DFT results

At the r²SCAN+rVV10 level, Al2GeS (space group I-42d) shows a density of 3.03 g/cm^3, a ΔE vs. competing phases of 47 meV per atom and a crystal binding energy relative to isolated atoms of 4.16 eV atom⁻¹. According to r²SCAN, BaSr4Au2O8 (space group I4/mmm) has a density of 7.16 g/cm^3, a ΔE vs. competing phases of -7 meV per atom and a crystal binding energy relative to isolated atoms of 4.78 eV atom⁻¹. According to r²SCAN, intermetallic Sr2PtGa3 (space group P-6m2) has a density of 6.40 g/cm^3, a ΔE vs. competing phases of 21 meV per atom, a crystal binding energy relative to isolated atoms of 3.70 eV atom⁻¹ and a D(E_F) of 0.59 per eV per atom. According to r²SCAN, copper tin arsenide (Cu48Sn15As) (space group Fmm2) (no spin) has a density of 9.11 g/cm^3, a crystal binding energy relative to isolated atoms of 3.70 eV atom⁻¹ and a D(E_F) of 0.241 per eV per atom. According to r²SCAN+rVV10, CdLi2SiTe4 (space group I-42m) has a density of 4.59 g/cm^3, a ΔE vs. competing phases of 11 meV per atom and a crystal binding energy relative to isolated atoms of 3.01 eV atom⁻¹. At the r²SCAN level, AuPN2 (space group I-42d) shows a density of 9.49 g/cm^3, a ΔE vs. competing phases of 436 meV per atom and a crystal binding energy relative to isolated atoms of 3.94 eV atom⁻¹. According to r²SCAN, intermetallic LuPd2Cu (space group Pnma) has a density of 11.20 g/cm^3, a ΔE vs. competing phases of 106 meV per atom, a crystal binding energy relative to isolated atoms of 4.75 eV atom⁻¹ and a D(E_F) of 0.32 per eV per atom. According to r²SCAN0, Sn8Ge7VF48 (space group Fmmm) has a density of 3.52 g/cm^3 and a ΔE vs. competing phases of 64 meV per atom. At the r²SCAN level, zirconium cobalt silicide (Zr3CoSi3) (space group C2/m) shows a density of 6.00 g/cm^3, a ΔE vs. competing phases of -2 meV per atom, a crystal binding energy relative to isolated atoms of 6.03 eV atom⁻¹ and a D(E_F) of 0.36 per eV per atom. According to r²SCAN, yttrium carbide (Y3C) (space group Immm) has a density of 4.44 g/cm^3, a ΔE vs. competing phases of 50 meV per atom, a crystal binding energy relative to isolated atoms of 5.26 eV atom⁻¹ and a D(E_F) of 0.64 per eV per atom. At the r²SCAN level, calcium aluminum oxide (Ca3Al2O6) (space group R3c) shows a density of 3.02 g/cm^3, a ΔE vs. competing phases of 40 meV per atom and a crystal binding energy relative to isolated atoms of 6.02 eV atom⁻¹. As measured, Ca3Al2O6 (cubic, Pa-3) has a density of 3.038 g/cm³ (298 K). At the r²SCAN level, hafnium sulfide (Hf2S) (space group C2/m) shows a density of 10.48 g/cm^3, a ΔE vs. competing phases of 209 meV per atom, a crystal binding energy relative to isolated atoms of 6.19 eV atom⁻¹ and a D(E_F) of 0.41 per eV per atom. When Hf2S (P63/mmc) is measured, the density is 11 g/cm³ (x-ray).